Relaxed structures from a DFT study of these cases:
- a layer of atomic O on the Ru(10-11) surface; 4.5 O atoms/nm²
- subsurface interstitial O under the Ru(10-11) surface
- inward diffusion of O at the Ru(10-11) surface
- outward diffusion of O at the Ru(10-11) surface
- the transition state for diffusion of O into the Ru(10-11) surface

They can include metastable forms, forms that only their symmetry keeps from distorting, and reference structures, such as a clean host or a free molecule. Many lattices were held, and may come from another functional. Learned potentials proposed many of the starting structures, and made any amorphous part.

A slab (3 O and 60 Ru atoms), relaxed in rev-vdW-DF2 with the first 20 atoms held:
63
Lattice="8.3445 0 0 -2.6488 7.9129 0 0 0 24.1" pbc="T T F"
Ru 7.756 1.501 5.5
Ru 5.557 3.083 5.5
Ru 3.358 4.666 5.5
Ru 1.16 6.248 5.5
Ru -1.039 7.831 5.5
Ru 4.023 0.952 5.843
Ru 1.825 2.535 5.843
Ru -0.374 4.117 5.843
Ru 5.772 5.7 5.843
Ru 3.573 7.283 5.843
Ru 5.997 1.376 7.556
Ru 3.798 2.958 7.556
Ru 1.6 4.541 7.556
Ru -0.599 6.123 7.556
Ru 5.547 7.706 7.556
Ru 2.264 0.827 7.899
Ru 0.066 2.41 7.899
Ru 6.212 3.992 7.899
Ru 4.013 5.575 7.899
Ru 1.814 7.158 7.899
Ru 4.24 1.249 9.62
Ru 2.038 2.833 9.62
Ru -0.16 4.414 9.62
Ru 5.986 6 9.619
Ru 3.787 7.58 9.624
Ru 0.505 0.702 9.959
Ru 6.651 2.283 9.96
Ru 4.449 3.865 9.959
Ru 2.254 5.449 9.965
Ru 0.054 7.027 9.96
Ru 2.472 1.118 11.663
Ru 0.278 2.703 11.675
Ru 6.422 4.28 11.663
Ru 4.223 5.87 11.674
Ru 2.027 7.449 11.674
Ru 7.092 0.578 12.029
Ru 4.892 2.153 12.01
Ru 2.69 3.747 12.016
Ru 0.502 5.321 12.015
Ru -1.708 6.905 12.01
Ru 4.668 4.148 13.747
Ru 0.255 7.325 13.748
Ru 0.725 0.983 13.759
Ru 6.849 2.581 13.758
Ru 2.469 5.747 13.767
Ru 3.128 2.042 14.039
Ru -1.253 5.197 14.037
Ru 5.328 0.445 14.066
Ru 0.932 3.611 14.088
Ru 4.879 6.776 14.065
Ru 5.075 2.429 15.724
Ru -1.505 7.165 15.724
Ru 7.316 0.888 15.768
Ru 2.939 4.02 15.761
Ru 0.683 5.645 15.76
Ru 3.572 0.321 16.064
Ru 1.368 1.884 16.079
Ru -0.845 3.478 16.078
Ru 5.318 5.07 16.062
Ru 3.099 6.621 16.17
O -0.233 1.995 17.295
O 3.764 5.044 17.304
O 1.393 6.751 17.305

A slab (3 O and 60 Ru atoms), relaxed in rev-vdW-DF2 with the first 20 atoms held:
63
Lattice="8.3445 0 0 -2.6488 7.9129 0 0 0 24.1" pbc="T T F"
Ru 7.756 1.501 5.5
Ru 5.557 3.083 5.5
Ru 3.358 4.666 5.5
Ru 1.16 6.248 5.5
Ru -1.039 7.831 5.5
Ru 4.023 0.952 5.843
Ru 1.825 2.535 5.843
Ru -0.374 4.117 5.843
Ru 5.772 5.7 5.843
Ru 3.573 7.283 5.843
Ru 5.997 1.376 7.556
Ru 3.798 2.958 7.556
Ru 1.6 4.541 7.556
Ru -0.599 6.123 7.556
Ru 5.547 7.706 7.556
Ru 2.264 0.827 7.899
Ru 0.066 2.41 7.899
Ru 6.212 3.992 7.899
Ru 4.013 5.575 7.899
Ru 1.814 7.158 7.899
Ru 4.236 1.252 9.621
Ru 2.04 2.832 9.621
Ru -0.159 4.417 9.617
Ru 5.985 5.999 9.621
Ru 3.79 7.58 9.622
Ru 0.509 0.702 9.964
Ru 6.651 2.285 9.959
Ru 4.45 3.871 9.964
Ru 2.252 5.449 9.961
Ru 0.054 7.03 9.961
Ru 2.478 1.126 11.676
Ru 0.283 2.703 11.67
Ru 6.419 4.291 11.669
Ru 4.227 5.873 11.676
Ru 2.022 7.447 11.661
Ru 7.089 0.574 12.01
Ru 4.889 2.157 12.009
Ru 2.705 3.743 12.02
Ru 0.494 5.325 12.006
Ru -1.707 6.92 12.02
Ru 6.858 2.574 13.727
Ru 0.7 0.999 13.769
Ru 4.67 4.147 13.768
Ru 2.451 5.742 13.751
Ru 0.268 7.314 13.751
Ru 5.335 0.457 14.043
Ru 3.128 2.035 14.089
Ru 0.924 3.608 14.065
Ru -1.273 5.188 14.064
Ru 4.881 6.779 14.089
Ru 0.676 5.58 15.722
Ru 7.265 0.904 15.765
Ru 5.145 2.43 15.764
Ru 2.917 4.065 15.772
Ru -1.472 7.223 15.773
Ru -0.803 3.525 16.043
Ru 3.568 0.275 16.069
Ru 1.445 1.887 16.079
Ru 5.276 5.136 16.079
Ru 3.073 6.639 16.068
O 6.585 2.196 17.193
O 1.965 0.399 17.306
O 3.699 5.157 17.305

A slab (3 O and 60 Ru atoms), relaxed in rev-vdW-DF2 with the first 20 atoms held:
63
Lattice="8.3445 0 0 -2.6488 7.9129 0 0 0 24.1" pbc="T T F"
Ru 7.756 1.501 5.5
Ru 5.557 3.083 5.5
Ru 3.358 4.666 5.5
Ru 1.16 6.248 5.5
Ru -1.039 7.831 5.5
Ru 4.023 0.952 5.843
Ru 1.825 2.535 5.843
Ru -0.374 4.117 5.843
Ru 5.772 5.7 5.843
Ru 3.573 7.283 5.843
Ru 5.997 1.376 7.556
Ru 3.798 2.958 7.556
Ru 1.6 4.541 7.556
Ru -0.599 6.123 7.556
Ru 5.547 7.706 7.556
Ru 2.264 0.827 7.899
Ru 0.066 2.41 7.899
Ru 6.212 3.992 7.899
Ru 4.013 5.575 7.899
Ru 1.814 7.158 7.899
Ru 4.241 1.25 9.62
Ru 2.04 2.835 9.623
Ru -0.157 4.417 9.622
Ru 5.986 6 9.619
Ru 3.787 7.58 9.618
Ru 0.506 0.704 9.966
Ru 6.653 2.285 9.966
Ru 4.457 3.866 9.958
Ru 2.255 5.45 9.964
Ru 0.053 7.035 9.959
Ru 2.474 1.123 11.668
Ru 0.284 2.71 11.673
Ru 6.427 4.283 11.668
Ru 4.228 5.874 11.667
Ru 2.032 7.456 11.668
Ru 7.1 0.587 12.013
Ru 4.895 2.161 12.009
Ru 2.696 3.745 12.013
Ru 0.5 5.326 12.013
Ru -1.7 6.908 12.009
Ru 4.661 4.16 13.731
Ru 0.271 7.32 13.73
Ru 0.724 0.978 13.765
Ru 6.849 2.576 13.764
Ru 2.452 5.722 13.764
Ru 5.337 0.43 14.083
Ru 3.136 2.016 14.065
Ru 0.928 3.603 14.086
Ru -1.278 5.193 14.065
Ru 4.865 6.777 14.083
Ru 7.321 0.89 15.787
Ru 5.059 2.457 15.778
Ru 2.916 4.055 15.787
Ru 0.726 5.631 15.787
Ru -1.47 7.155 15.778
Ru 3.577 0.351 16.043
Ru 5.348 5.081 16.043
Ru 3.147 6.685 16.014
Ru 1.337 1.925 16.073
Ru -0.791 3.457 16.073
O 4.383 3.755 17.18
O -0.023 6.928 17.179
O -0.247 1.97 17.318

A slab (3 O and 60 Ru atoms), relaxed in rev-vdW-DF2 with the first 20 atoms held:
63
Lattice="8.3445 0 0 -2.6488 7.9129 0 0 0 24.1" pbc="T T F"
Ru 7.756 1.501 5.5
Ru 5.557 3.083 5.5
Ru 3.358 4.666 5.5
Ru 1.16 6.248 5.5
Ru -1.039 7.831 5.5
Ru 4.023 0.952 5.843
Ru 1.825 2.535 5.843
Ru -0.374 4.117 5.843
Ru 5.772 5.7 5.843
Ru 3.573 7.283 5.843
Ru 5.997 1.376 7.556
Ru 3.798 2.958 7.556
Ru 1.6 4.541 7.556
Ru -0.599 6.123 7.556
Ru 5.547 7.706 7.556
Ru 2.264 0.827 7.899
Ru 0.066 2.41 7.899
Ru 6.212 3.992 7.899
Ru 4.013 5.575 7.899
Ru 1.814 7.158 7.899
Ru 4.24 1.25 9.622
Ru 2.039 2.832 9.623
Ru -0.155 4.417 9.615
Ru 5.986 5.998 9.621
Ru 3.789 7.584 9.625
Ru 0.509 0.701 9.956
Ru 6.653 2.285 9.959
Ru 4.449 3.867 9.963
Ru 2.261 5.449 9.962
Ru 0.056 7.033 9.961
Ru 2.474 1.118 11.672
Ru 0.284 2.709 11.666
Ru 6.422 4.288 11.663
Ru 4.222 5.866 11.679
Ru 2.031 7.451 11.659
Ru 7.102 0.573 12.019
Ru 4.896 2.165 12.014
Ru 2.699 3.744 12.028
Ru 0.499 5.33 12.008
Ru -1.718 6.899 12.008
Ru 0.715 0.994 13.745
Ru 6.853 2.567 13.747
Ru 4.681 4.157 13.761
Ru 2.453 5.737 13.771
Ru 0.256 7.309 13.757
Ru 5.34 0.444 14.064
Ru 3.124 2.021 14.055
Ru 0.92 3.589 14.087
Ru -1.253 5.184 14.054
Ru 4.867 6.765 14.072
Ru 0.656 5.64 15.74
Ru 7.319 0.916 15.794
Ru 5.125 2.412 15.783
Ru 2.913 4.068 15.823
Ru -1.484 7.211 15.768
Ru 3.682 0.301 16.044
Ru -0.88 3.538 16.012
Ru 1.404 1.975 16.09
Ru 5.327 5.062 16.094
Ru 3.071 6.645 16.088
O 3.328 2.037 16.99
O 0.43 0.552 17.159
O 3.765 5.211 17.303

A slab (3 O and 60 Ru atoms), relaxed in rev-vdW-DF2 with the first 20 atoms held:
63
Lattice="8.3445 0 0 -2.6488 7.9129 0 0 0 24.1" pbc="T T F"
Ru 7.756 1.501 5.5
Ru 5.557 3.083 5.5
Ru 3.358 4.666 5.5
Ru 1.16 6.248 5.5
Ru -1.039 7.831 5.5
Ru 4.023 0.952 5.843
Ru 1.825 2.535 5.843
Ru -0.374 4.117 5.843
Ru 5.772 5.7 5.843
Ru 3.573 7.283 5.843
Ru 5.997 1.376 7.556
Ru 3.798 2.958 7.556
Ru 1.6 4.541 7.556
Ru -0.599 6.123 7.556
Ru 5.547 7.706 7.556
Ru 2.264 0.827 7.899
Ru 0.066 2.41 7.899
Ru 6.212 3.992 7.899
Ru 4.013 5.575 7.899
Ru 1.814 7.158 7.899
Ru 4.235 1.254 9.618
Ru 2.04 2.832 9.625
Ru -0.16 4.417 9.621
Ru 5.987 5.998 9.624
Ru 3.79 7.58 9.616
Ru 0.506 0.705 9.96
Ru 6.652 2.284 9.957
Ru 4.452 3.872 9.961
Ru 2.25 5.445 9.959
Ru 0.055 7.031 9.961
Ru 2.477 1.125 11.672
Ru 0.273 2.696 11.665
Ru 6.422 4.289 11.663
Ru 4.225 5.868 11.679
Ru 2.027 7.45 11.66
Ru 7.09 0.559 12.004
Ru 4.887 2.165 12.014
Ru 2.693 3.747 12.031
Ru 0.497 5.333 12.009
Ru -1.706 6.916 12.029
Ru 6.848 2.56 13.746
Ru 0.71 1.006 13.774
Ru 4.668 4.152 13.767
Ru 2.449 5.759 13.758
Ru 0.278 7.31 13.752
Ru 5.319 0.453 14.032
Ru 0.933 3.616 14.047
Ru 3.117 2.026 14.077
Ru -1.264 5.203 14.071
Ru 4.889 6.767 14.068
Ru 7.251 0.863 15.707
Ru 5.134 2.421 15.734
Ru 2.955 4.079 15.773
Ru 0.699 5.561 15.798
Ru -1.458 7.253 15.768
Ru -0.879 3.521 16.04
Ru 3.569 0.283 16.075
Ru 1.442 1.929 16.13
Ru 5.332 5.047 16.081
Ru 3.124 6.676 16.092
O 0.84 3.761 17.002
O 1.979 0.374 17.32
O 3.747 5.209 17.301

A slab (3 O and 60 Ru atoms), relaxed in rev-vdW-DF2 with the first 20 atoms held:
63
Lattice="8.3445 0 0 -2.6488 7.9129 0 0 0 24.1" pbc="T T F"
Ru 7.756 1.501 5.5
Ru 5.557 3.083 5.5
Ru 3.358 4.666 5.5
Ru 1.16 6.248 5.5
Ru -1.039 7.831 5.5
Ru 4.023 0.952 5.843
Ru 1.825 2.535 5.843
Ru -0.374 4.117 5.843
Ru 5.772 5.7 5.843
Ru 3.573 7.283 5.843
Ru 5.997 1.376 7.556
Ru 3.798 2.958 7.556
Ru 1.6 4.541 7.556
Ru -0.599 6.123 7.556
Ru 5.547 7.706 7.556
Ru 2.264 0.827 7.899
Ru 0.066 2.41 7.899
Ru 6.212 3.992 7.899
Ru 4.013 5.575 7.899
Ru 1.814 7.158 7.899
Ru 4.239 1.251 9.62
Ru 2.037 2.833 9.623
Ru -0.161 4.415 9.611
Ru 5.981 5.991 9.615
Ru 3.788 7.579 9.614
Ru 0.508 0.7 9.963
Ru 6.651 2.282 9.96
Ru 4.451 3.87 9.966
Ru 2.251 5.446 9.963
Ru 0.053 7.029 9.96
Ru 2.482 1.129 11.67
Ru 0.284 2.693 11.687
Ru 6.422 4.283 11.672
Ru 4.22 5.867 11.676
Ru 2.012 7.446 11.675
Ru 7.083 0.574 11.998
Ru 4.886 2.165 12.026
Ru 2.699 3.74 12.038
Ru 0.501 5.311 11.992
Ru -1.709 6.903 11.986
Ru 0.688 1.045 13.737
Ru 0.331 7.315 13.737
Ru 6.867 2.56 13.755
Ru 4.657 4.139 13.775
Ru 2.45 5.762 13.765
Ru 5.328 0.446 14.044
Ru 3.118 2.037 14.11
Ru 0.931 3.62 14.094
Ru -1.276 5.169 14.077
Ru 4.851 6.762 14.062
O -1.547 7.131 14.738
Ru 5.153 2.427 15.741
Ru 7.249 0.911 15.782
Ru 2.907 4.079 15.785
Ru 0.703 5.588 15.796
Ru -0.825 3.474 16.044
Ru 3.661 0.282 16.123
Ru 1.336 1.865 16.119
Ru 3.113 6.665 16.109
Ru 5.327 5.023 16.152
Ru -1.337 7.07 16.643
O 3.692 5.179 17.322
O 2.23 0.742 17.473

A slab (3 O and 60 Ru atoms), relaxed in rev-vdW-DF2 with the first 20 atoms held:
63
Lattice="8.3445 0 0 -2.6488 7.9129 0 0 0 24.1" pbc="T T F"
Ru 7.756 1.501 5.5
Ru 5.557 3.083 5.5
Ru 3.358 4.666 5.5
Ru 1.16 6.248 5.5
Ru -1.039 7.831 5.5
Ru 4.023 0.952 5.843
Ru 1.825 2.535 5.843
Ru -0.374 4.117 5.843
Ru 5.772 5.7 5.843
Ru 3.573 7.283 5.843
Ru 5.997 1.376 7.556
Ru 3.798 2.958 7.556
Ru 1.6 4.541 7.556
Ru -0.599 6.123 7.556
Ru 5.547 7.706 7.556
Ru 2.264 0.827 7.899
Ru 0.066 2.41 7.899
Ru 6.212 3.992 7.899
Ru 4.013 5.575 7.899
Ru 1.814 7.158 7.899
Ru 4.238 1.251 9.625
Ru 2.038 2.829 9.622
Ru -0.159 4.415 9.617
Ru 5.986 5.995 9.618
Ru 3.789 7.584 9.613
Ru 0.502 0.699 9.957
Ru 6.647 2.287 9.963
Ru 4.449 3.866 9.961
Ru 2.254 5.445 9.96
Ru 0.05 7.033 9.957
Ru 2.479 1.132 11.672
Ru 0.285 2.704 11.668
Ru 6.405 4.282 11.681
Ru 4.23 5.859 11.676
Ru 2.021 7.442 11.668
Ru 7.102 0.578 12.009
Ru 4.887 2.166 12.029
Ru 2.686 3.745 12.025
Ru 0.486 5.319 12.008
Ru -1.707 6.906 12.01
Ru 0.705 0.98 13.743
Ru 6.892 2.552 13.75
Ru 2.461 5.781 13.699
Ru 0.28 7.34 13.722
Ru 4.638 4.191 13.801
Ru 5.343 0.453 14.041
Ru 3.093 1.993 14.08
Ru 0.932 3.602 14.097
Ru -1.275 5.183 14.059
Ru 4.875 6.782 14.075
O 3.528 3.428 15.439
Ru 0.652 5.664 15.702
Ru 7.273 0.864 15.764
Ru 5.247 2.44 15.762
Ru -1.452 7.157 15.794
Ru -0.786 3.473 16.038
Ru 3.139 6.627 16.045
Ru 3.582 0.278 16.073
Ru 1.276 1.811 16.138
Ru 5.358 5.187 16.12
Ru 2.12 4.088 16.656
O 2.003 0.372 17.315
O 3.71 5.184 17.317

A slab (3 O and 60 Ru atoms), relaxed in rev-vdW-DF2 with the first 20 atoms held:
63
Lattice="8.3445 0 0 -2.6488 7.9129 0 0 0 24.1" pbc="T T F"
Ru 7.756 1.501 5.5
Ru 5.557 3.083 5.5
Ru 3.358 4.666 5.5
Ru 1.16 6.248 5.5
Ru -1.039 7.831 5.5
Ru 4.023 0.952 5.843
Ru 1.825 2.535 5.843
Ru -0.374 4.117 5.843
Ru 5.772 5.7 5.843
Ru 3.573 7.283 5.843
Ru 5.997 1.376 7.556
Ru 3.798 2.958 7.556
Ru 1.6 4.541 7.556
Ru -0.599 6.123 7.556
Ru 5.547 7.706 7.556
Ru 2.264 0.827 7.899
Ru 0.066 2.41 7.899
Ru 6.212 3.992 7.899
Ru 4.013 5.575 7.899
Ru 1.814 7.158 7.899
Ru -0.159 4.416 9.437
Ru 4.243 1.274 9.646
Ru 2.04 2.839 9.645
Ru 5.992 6.001 9.644
Ru 3.807 7.592 9.645
Ru 0.532 0.679 9.969
Ru 6.644 2.275 9.972
Ru 4.423 3.886 9.969
Ru 2.268 5.485 9.989
Ru 0.083 7.057 9.989
O -0.248 4.293 11.349
Ru 2.506 1.148 11.717
Ru 0.346 2.515 11.738
Ru 6.222 4.292 11.738
Ru 4.24 5.907 11.717
Ru 2.096 7.549 11.677
Ru 7.115 0.569 12.076
Ru 4.877 2.18 12.075
Ru 2.722 3.783 12.094
Ru -1.675 6.948 12.093
Ru 0.71 5.626 12.263
Ru 0.743 1.058 13.846
Ru 6.888 2.616 13.803
Ru 4.713 4.207 13.845
Ru 2.569 5.805 13.9
Ru 0.291 7.445 13.901
Ru 5.362 0.496 14.098
Ru 3.143 2.107 14.15
Ru 0.989 3.693 14.166
Ru -1.21 5.276 14.166
Ru 4.946 6.816 14.151
Ru 7.296 0.942 15.796
Ru 5.171 2.471 15.796
Ru 2.957 4.126 15.882
Ru 0.729 5.651 15.853
Ru -1.425 7.281 15.882
Ru -0.805 3.521 16.072
Ru 3.63 0.382 16.202
Ru 1.392 1.949 16.167
Ru 5.351 5.103 16.167
Ru 3.156 6.73 16.201
O 2.013 0.489 17.403
O 3.77 5.229 17.402

A slab (3 O and 60 Ru atoms), relaxed in rev-vdW-DF2 with the first 20 atoms held:
63
Lattice="8.3445 0 0 -2.6488 7.9129 0 0 0 24.1" pbc="T T F"
Ru 7.756 1.501 5.5
Ru 5.557 3.083 5.5
Ru 3.358 4.666 5.5
Ru 1.16 6.248 5.5
Ru -1.039 7.831 5.5
Ru 4.023 0.952 5.843
Ru 1.825 2.535 5.843
Ru -0.374 4.117 5.843
Ru 5.772 5.7 5.843
Ru 3.573 7.283 5.843
Ru 5.997 1.376 7.556
Ru 3.798 2.958 7.556
Ru 1.6 4.541 7.556
Ru -0.599 6.123 7.556
Ru 5.547 7.706 7.556
Ru 2.264 0.827 7.899
Ru 0.066 2.41 7.899
Ru 6.212 3.992 7.899
Ru 4.013 5.575 7.899
Ru 1.814 7.158 7.899
Ru 4.239 1.255 9.636
Ru 2.045 2.827 9.635
Ru -0.158 4.41 9.591
Ru 5.977 5.997 9.595
Ru 3.781 7.583 9.63
Ru 2.253 5.467 9.949
Ru 0.523 0.706 9.952
Ru 6.653 2.293 9.968
Ru 4.457 3.874 9.973
Ru 0.061 7.042 9.973
Ru 2.49 1.143 11.72
Ru 0.293 2.67 11.692
Ru 6.417 4.282 11.681
Ru 4.191 5.874 11.7
Ru 2.039 7.47 11.708
Ru 0.591 5.203 11.898
Ru -1.86 6.966 11.903
Ru 7.09 0.584 12.043
Ru 4.901 2.188 12.052
Ru 2.704 3.741 12.066
O -0.464 6.329 13.043
Ru 0.747 1.042 13.815
Ru 6.895 2.574 13.781
Ru 4.668 4.202 13.805
Ru 2.481 5.795 13.822
Ru 0.499 7.612 14.035
Ru 5.456 0.505 14.095
Ru 3.136 2.175 14.12
Ru 0.954 3.666 14.129
Ru 4.922 6.798 14.137
Ru -1.33 5.088 14.238
Ru 7.316 0.919 15.811
Ru 5.161 2.454 15.804
Ru 0.729 5.66 15.818
Ru 2.93 4.127 15.854
Ru -1.403 7.295 15.886
Ru -0.796 3.483 16.081
Ru 5.31 5.119 16.132
Ru 1.388 1.96 16.153
Ru 3.152 6.716 16.175
Ru 3.704 0.403 16.329
O 2.028 0.534 17.403
O 3.693 5.201 17.39

A slab (3 O and 60 Ru atoms), relaxed in rev-vdW-DF2 with the first 20 atoms held:
63
Lattice="8.3445 0 0 -2.6488 7.9129 0 0 0 24.1" pbc="T T F"
Ru 7.756 1.501 5.5
Ru 5.557 3.083 5.5
Ru 3.358 4.666 5.5
Ru 1.16 6.248 5.5
Ru -1.039 7.831 5.5
Ru 4.023 0.952 5.843
Ru 1.825 2.535 5.843
Ru -0.374 4.117 5.843
Ru 5.772 5.7 5.843
Ru 3.573 7.283 5.843
Ru 5.997 1.376 7.556
Ru 3.798 2.958 7.556
Ru 1.6 4.541 7.556
Ru -0.599 6.123 7.556
Ru 5.547 7.706 7.556
Ru 2.264 0.827 7.899
Ru 0.066 2.41 7.899
Ru 6.212 3.992 7.899
Ru 4.013 5.575 7.899
Ru 1.814 7.158 7.899
Ru 4.222 1.254 9.632
Ru 2.033 2.82 9.628
Ru -0.169 4.406 9.623
Ru 5.992 5.986 9.637
Ru 3.794 7.586 9.632
Ru 0.527 0.642 9.919
Ru 6.585 2.287 9.915
Ru 4.446 3.875 9.965
Ru 2.26 5.459 9.975
Ru 0.059 7.029 9.963
Ru 0.112 2.476 11.53
Ru 2.481 1.133 11.693
Ru 6.427 4.298 11.681
Ru 4.268 5.895 11.694
Ru 2.037 7.498 11.682
Ru 2.913 3.794 12.047
Ru 0.476 5.542 12.039
Ru 7.067 0.528 12.065
Ru 4.903 2.178 12.058
Ru -1.692 6.925 12.075
O 1.056 3.773 12.523
Ru 0.708 1.025 13.816
Ru 6.875 2.574 13.803
Ru 4.734 4.187 13.844
Ru 2.504 5.812 13.843
Ru 0.288 7.385 13.832
Ru 5.345 0.478 14.074
Ru 3.13 2.086 14.142
Ru -1.215 5.242 14.138
Ru 4.911 6.796 14.113
Ru 0.967 3.674 14.438
Ru 7.294 0.941 15.791
Ru 5.149 2.448 15.781
Ru -1.444 7.274 15.841
Ru 3.006 4.122 15.888
Ru 0.704 5.689 15.874
Ru -0.877 3.528 16.12
Ru 3.602 0.377 16.168
Ru 1.392 1.89 16.158
Ru 5.374 5.108 16.174
Ru 3.13 6.719 16.161
O 2.019 0.381 17.4
O 3.786 5.262 17.388

A slab (3 O and 60 Ru atoms), relaxed in rev-vdW-DF2 with the first 20 atoms held:
63
Lattice="8.3445 0 0 -2.6488 7.9129 0 0 0 24.1" pbc="T T F"
Ru 7.756 1.501 5.5
Ru 5.557 3.083 5.5
Ru 3.358 4.666 5.5
Ru 1.16 6.248 5.5
Ru -1.039 7.831 5.5
Ru 4.023 0.952 5.843
Ru 1.825 2.535 5.843
Ru -0.374 4.117 5.843
Ru 5.772 5.7 5.843
Ru 3.573 7.283 5.843
Ru 5.997 1.376 7.556
Ru 3.798 2.958 7.556
Ru 1.6 4.541 7.556
Ru -0.599 6.123 7.556
Ru 5.547 7.706 7.556
Ru 2.264 0.827 7.899
Ru 0.066 2.41 7.899
Ru 6.212 3.992 7.899
Ru 4.013 5.575 7.899
Ru 1.814 7.158 7.899
Ru 4.237 1.248 9.63
Ru 2.042 2.826 9.628
Ru -0.145 4.436 9.604
Ru 5.979 5.998 9.628
Ru 3.786 7.578 9.63
Ru 0.524 0.676 9.949
Ru 6.65 2.282 9.88
Ru 4.423 3.876 9.949
Ru 2.25 5.453 9.98
Ru 0.06 7.029 9.98
Ru 0.456 2.665 11.635
Ru 6.331 4.442 11.636
Ru 2.477 1.116 11.698
Ru 4.221 5.868 11.697
Ru 2.014 7.435 11.703
Ru 0.492 5.321 12.032
Ru 7.114 0.495 12.064
Ru 4.807 2.156 12.065
O 6.894 2.621 12.143
Ru 2.72 3.735 12.065
Ru -1.718 6.93 12.064
Ru 2.445 5.729 13.795
Ru 0.26 7.302 13.795
Ru 0.716 0.988 13.855
Ru 4.658 4.158 13.857
Ru 5.3 0.407 14.128
Ru 3.12 2.02 14.135
Ru 6.813 2.509 14.082
Ru 0.914 3.604 14.126
Ru -1.269 5.175 14.127
Ru 4.874 6.764 14.134
Ru 2.894 4.05 15.826
Ru 0.681 5.581 15.786
Ru -1.475 7.194 15.826
Ru 7.259 0.833 15.862
Ru 5.084 2.399 15.863
Ru 3.549 0.272 16.138
Ru 3.08 6.616 16.138
Ru 1.377 1.88 16.178
Ru -0.809 3.51 16.164
Ru 5.294 5.067 16.18
O 1.937 0.378 17.37
O 3.691 5.122 17.371

A slab (3 O and 60 Ru atoms), relaxed in rev-vdW-DF2 with the first 20 atoms held:
63
Lattice="8.3445 0 0 -2.6488 7.9129 0 0 0 24.1" pbc="T T F"
Ru 7.756 1.501 5.5
Ru 5.557 3.083 5.5
Ru 3.358 4.666 5.5
Ru 1.16 6.248 5.5
Ru -1.039 7.831 5.5
Ru 4.023 0.952 5.843
Ru 1.825 2.535 5.843
Ru -0.374 4.117 5.843
Ru 5.772 5.7 5.843
Ru 3.573 7.283 5.843
Ru 5.997 1.376 7.556
Ru 3.798 2.958 7.556
Ru 1.6 4.541 7.556
Ru -0.599 6.123 7.556
Ru 5.547 7.706 7.556
Ru 2.264 0.827 7.899
Ru 0.066 2.41 7.899
Ru 6.212 3.992 7.899
Ru 4.013 5.575 7.899
Ru 1.814 7.158 7.899
Ru 4.237 1.25 9.624
Ru 2.039 2.831 9.626
Ru -0.157 4.413 9.618
Ru 5.982 5.992 9.616
Ru 3.786 7.583 9.619
Ru 0.509 0.703 9.966
Ru 6.65 2.283 9.954
Ru 4.444 3.859 9.955
Ru 2.255 5.449 9.953
Ru 0.056 7.032 9.966
Ru 6.427 4.292 11.647
Ru 2.472 1.115 11.684
Ru 0.283 2.696 11.668
Ru 4.227 5.875 11.658
Ru 2.018 7.451 11.665
Ru 7.116 0.567 12.017
Ru 4.88 2.175 12.022
Ru 2.708 3.741 12.03
Ru 0.487 5.345 12.01
Ru -1.701 6.91 12.03
Ru 6.861 2.548 13.746
Ru 0.731 1.023 13.839
Ru 4.655 4.149 13.764
Ru 2.442 5.749 13.761
Ru 0.286 7.343 13.843
Ru 5.331 0.439 14.034
Ru -1.212 5.104 13.987
Ru 4.791 6.798 13.999
Ru 3.132 2.041 14.077
Ru 0.927 3.631 14.071
O 6.135 6.153 15.314
Ru 7.269 0.9 15.745
Ru 5.189 2.454 15.737
Ru 2.887 4.107 15.777
Ru 0.71 5.619 15.753
Ru -0.797 3.475 16.029
Ru 3.798 0.358 16.149
Ru 1.35 2.103 16.137
Ru 3.12 6.69 16.115
Ru -1.219 7.55 16.125
Ru 5.202 4.859 16.369
O 2.31 0.895 17.415
O 3.538 5.169 17.388

A slab (3 O and 60 Ru atoms), relaxed in rev-vdW-DF2 with the first 20 atoms held:
63
Lattice="8.3445 0 0 -2.6488 7.9129 0 0 0 24.1" pbc="T T F"
Ru 7.756 1.501 5.5
Ru 5.557 3.083 5.5
Ru 3.358 4.666 5.5
Ru 1.16 6.248 5.5
Ru -1.039 7.831 5.5
Ru 4.023 0.952 5.843
Ru 1.825 2.535 5.843
Ru -0.374 4.117 5.843
Ru 5.772 5.7 5.843
Ru 3.573 7.283 5.843
Ru 5.997 1.376 7.556
Ru 3.798 2.958 7.556
Ru 1.6 4.541 7.556
Ru -0.599 6.123 7.556
Ru 5.547 7.706 7.556
Ru 2.264 0.827 7.899
Ru 0.066 2.41 7.899
Ru 6.212 3.992 7.899
Ru 4.013 5.575 7.899
Ru 1.814 7.158 7.899
Ru 2.026 2.814 9.55
Ru 4.243 1.249 9.629
Ru -0.164 4.421 9.625
Ru 6.004 6 9.633
Ru 3.785 7.6 9.63
Ru 0.516 0.712 9.975
Ru 6.638 2.3 9.964
Ru 4.448 3.862 9.962
Ru 2.247 5.443 9.962
Ru 0.074 7.025 9.968
Ru 4.343 6.032 11.595
Ru 2.496 1.05 11.701
Ru 0.208 2.701 11.689
Ru 6.427 4.306 11.705
Ru 2.041 7.461 11.703
Ru 2.53 3.511 11.882
Ru 4.898 2.176 12.046
Ru 0.505 5.342 12.037
Ru 7.106 0.618 12.057
Ru -1.663 6.931 12.074
O 3.484 4.835 12.825
Ru 0.742 1.042 13.81
Ru 6.897 2.614 13.8
Ru 0.307 7.374 13.816
Ru 4.866 4.163 13.982
Ru 2.404 5.935 13.975
Ru 5.352 0.54 14.101
Ru 3.156 2.072 14.128
Ru 0.963 3.665 14.117
Ru -1.18 5.244 14.144
Ru 4.937 6.831 14.141
Ru 7.304 0.918 15.795
Ru 5.19 2.461 15.843
Ru -1.436 7.28 15.833
Ru 2.976 4.136 15.864
Ru 0.712 5.64 15.852
Ru 1.404 1.946 16.13
Ru -0.767 3.507 16.086
Ru 3.612 0.375 16.169
Ru 5.385 5.121 16.228
Ru 3.134 6.745 16.227
O 1.993 0.467 17.362
O 3.777 5.247 17.409
